DFT results

We ran DFT (PBE) on Ge3SiO8 (#3) and found that its volume is 9.1 Å³/atom.